DFT results

r2SCAN+SOC run on La₂AsSe (No. 123), (110)-oriented surface, 9.1 Å film (remark: doubtful) finished: electronic density of states near the Fermi level (within about 0.2 eV) = 0.334 states/eV per atom
DFT-LDA run on CdZr (No. 129), (101)-oriented surface, 8.7 Å film finished: electronic density of states near the Fermi level (within about 0.2 eV) = 1.052 states/eV per atom
PET-MAD-S 1.6 (machine-learned potential) run on SrRhO6At (P312), (11-20) surface, 5.4 Å film finished: surface energy γ = 0.8 J/m^2
GGA-PBEsol run on Au₈Sb, (110)-cut slab, about 13 Å thick, with Cu for the outermost Au finished: electronic density of states near the Fermi level (within about 0.2 eV) = 0.360 states/eV per atom
r2SCAN meta-GGA run on Pb3Sn3Se2Te4 (C2/m), In substituting for Sn (site 2 of 2), 11.1% In finished: computed energy gap between occupied and unoccupied states = 0.000 eV
vdW-DF2 run on indium monotelluride (No. 166), 2D slab, 3 layers finished: VBM depth below vacuum = 5.4 eV
r2SCAN meta-GGA run on GaZn₂Hf₂ (No. 127), (100)-oriented surface, 9.6 Å film finished: mean NN distance = 2.598 Å, film thickness t from the outermost nuclear positions = 8.677 Å, shortest interatomic distance d_min = 2.430 Å
r2SCAN meta-GGA run on ordered In₀.₆₂₅Ga₀.₃₇₅As (No. 156), silicon on the gallium site, 1 in 6 finished: lattice parameter a = 8.409 Å, c-axis lattice parameter = 6.867 Å, average distance from the impurity site to the 4 nearest atoms = 2.444 Å, lattice volume change on a per-atom basis = 0.196 %
r2SCAN meta-GGA run on RhCoAs₂S₂ (No. 4) finished: E_form = -0.6 eV/atom
WC run on CrTiLiKSe₄ (No. 10) finished: magnetization M = 0.5 μB per atom
DFT-LDA run on InAlSc₂YN₅ (No. 12) (remark: doubtful) finished: directionally averaged hole effective mass (harmonic mean) = 0.727 m₀
SevenNet-l3i5 (machine-learned potential) run on ordered In₀.₆Al₀.₄Sb (No. 160), tin on the aluminum site (site 2 of 2), 1 in 8 finished: energy of substitution = 0.5 eV
N12-SX run on CdZn4Se3Te2 (Imm2), (010) surface, 6.3 Å film finished: VBM depth below vacuum = 5.3 eV
r2SCAN meta-GGA run on PtCo₄Ir₃ (No. 99), (110)-oriented surface, 3.7 Å film finished: work function φ = 5.2 eV
rev-vdW-DF2 run on GaPdRhTi (No. 119), lead on the gallium site, 1 in 8 (remark: doubtful: it includes the strain energy of another functional's geometry) finished: energy of substitution = 2.4 eV
GGA-PBEsol run on Pt₂Mo (No. 71), (001)-oriented surface, 12.4 Å film finished: electronic density of states near the Fermi level (within about 0.2 eV) = 0.839 states/eV per atom
r2SCAN+D3(BJ)-ATM+SOC run on ZnSnS₂ (No. 8), 2D slab, 3 layers finished: directionally averaged hole effective mass (harmonic mean) = 1.555 m₀
GGA-PBEsol run on Sn₂Ba₄SiGe₉ (No. 8) finished: density = 6.212 g/cc, mean NN distance = 2.784 Å, lattice parameter a = 11.16 Å, unit-cell parameter b = 10.98 Å, c-axis lattice parameter = 8.458 Å, conventional-cell β = 130.8 degrees
r2SCAN+D4 run on Bi₂Se₂Te, 2D slab (remark: doubtful) finished: VBM depth below vacuum = 5.7 eV
GGA-PBEsol run on Al₄Zn₃MgBa₂ (No. 115), neutral vacant aluminum site (site 1 of 3), 30-atom cell, from the pure elements finished: ΔE_f = 1.3 eV
rVV10 run on Pt₄S₃Se₃Te₂ (No. 8) finished: E_form = -0.4 eV/atom
HSE06 hybrid DFT run on ScNiC2, (100) film, about 8 Å thick finished: electronic density of states near the Fermi level (within about 0.2 eV) = 0.272 states/eV per atom
DFT-LDA run on SnSSe (No. 15), 2D slab, 1 layer (remark: doubtful: it includes the strain energy of another functional's geometry) finished: E_form = -0.4 eV/atom
HSE12 run on L21 AlNi₂Sc finished: electronic density of states near the Fermi level (within about 0.4 eV) = 0.402 states/eV per atom
GGA-PBEsol run on Zn₂Cd₆SSe₇ (No. 156), neutral sulfur-on-selenium antisite defect (site 1 of 7), 48-atom cell, from the pure elements finished: ΔE_f = -0.1 eV
GGA-PBEsol run on In₂Pd₄La, (101)-cut slab, about 9 Å thick (on the ordered crystal's own axes) finished: electronic density of states near the Fermi level (within about 0.2 eV) = 0.495 states/eV per atom
HSE06 hybrid DFT run on Rh2Si (Pnma), (100) surface, 10.7 Å film finished: work function φ = 4.4 eV
SevenNet-0 (machine-learned potential) run on RuCa₂H₆ (No. 225) finished: E_form = -0.6 eV/atom
WC run on LaCaSi₂, (001)-cut slab, about 13 Å thick (on the ordered crystal's own axes) finished: electronic density of states near the Fermi level (within about 0.2 eV) = 0.482 states/eV per atom
EV93 run on Al₂YLa (No. 123), germanium on the aluminum site, 1 in 16 finished: electronic density of states near the Fermi level (within about 0.4 eV) = 0.512 states/eV per atom
r2SCAN meta-GGA run on Ti₂CuO₅ (No. 15), neutral vacant copper site, 32-atom cell finished: mean outward NN displacement Δr around the defect = 0.140 Å, largest displacement magnitude among host-lattice atoms = 0.270 Å
GGA-PBEsol run on La2AsSb (P4/mmm) finished: single-crystal elastic constant C33 = 154.6 GPa, single-crystal elastic constant C44 = 22.39 GPa, ν (Hill average) = 0.261, longitudinal wave speed c_L in a polycrystal = 4.187 km/s, shear sound speed (polycrystalline) = 2.382 km/s, elastic Debye temperature θ_D = 250.6 K